First-principles data

Within harmonic transition-state theory on RPBE//rev-vdW-DF2, the decomposition of Al(C2H5)3* to Al(C2H5)2* + C2H5* on Cl-covered Al/Co-terminated CoAl(110) at 4.4 Cl/nm² (0.91 nm² of surface per periodic cell) (remark: the layer rearranges into a higher form than its reference, and a lower one may exist; an adsorbed state may be short-lived; it may split as it lands; the saddle has no imaginary mode on a rigid slab; may be too fast, as any rise to the separated fragments isn't counted; the reactant is unbound in this method, so this means little) is found to have a log10 of the forward rate constant in s⁻¹ (200 °C) of 9.9, a log10 of the forward rate constant in s⁻¹ (300 °C) of 10.3 and a log10 of the forward rate constant in s⁻¹ (400 °C) of 10.6.
Within PBEsol ΔSCF on r²SCAN geometries, C on O's site next to Ti on Zr's site in monoclinic ZrO2 (P21/c) (charge +2, on the O site with 3 Zr at 2.05 to 2.16 Å, atom: C with 2 O at 1.47 to 1.49 Å, 1 Ti at 1.98 Å and 2 Zr at 2.43 to 2.79 Å, part of the defect) (remark: such values missed their lab check; less sure, as charge may have moved towards the hole) is found to have a core-level C 1s binding-energy shift (relative to interstitial C at charge +4) of -5.79 eV.
wurtzite Al0.75Sc0.25N co-doped with Zn (2.08% of cation sites) and Hf (2.08% of cation sites) (zero external stress, single Al34Sc12HfZnN48 SQS cell, concerted ferroelectric switching via layered hexagonal geometry) was studied in r²SCAN+rVV10 (remark: not checked against measurements), where its switching barrier equals 113.7 meV per formula unit, its energy of the reversed state relative to the start, with the dopants left in place equals 6.7 meV per formula unit and its spontaneous polarization (half the charge switched along c) equals 115.6 μC/cm².
The reaction Ge-S + NH3 → Ge-NH2 + H-S of one molecule with one Ge-S bond in vitreous GeS2 (for one 2.42 Å Ge–S bond selected for low product energy, attacked Ge coordinated by 2 S, leaving S by 2 Ge, Ge–S–Ge angle 89°) was studied in r²SCAN on r²SCAN+rVV10 geometries (remark: barely checked against measurements; a learned potential made the glass; probably about 0.2 eV too low, to judge by coupled cluster on molecules; the highest of 2 saddles), where its activation barrier (from the molecule's lowest state beside the bond) equals 0.94 eV.